First-principles data

With rev-vdW-DF2, we obtain for CH$_{3}$ overlayer on Ru(10-15) (1.35 nm² cell) a mean adsorption energy (per adsorbate, negative for favorable adsorption) at a surface density of 0.7 nm⁻² of -2.63 eV, a mean adsorption energy (per adsorbate, negative for favorable adsorption) at a surface density of 3.0 nm⁻² of -2.59 eV, a mean adsorption energy (per adsorbate, negative for favorable adsorption) at a surface density of 4.4 nm⁻² of -2.42 eV, a mean adsorption energy (per adsorbate, negative for favorable adsorption) at a surface density of 5.9 nm⁻² of -2.33 eV, a mean adsorption energy (per adsorbate, negative for favorable adsorption) at a surface density of 7.4 nm⁻² of -2.27 eV and a mean adsorption energy (per adsorbate, negative for favorable adsorption) at a surface density of 8.9 nm⁻² of -2.17 eV.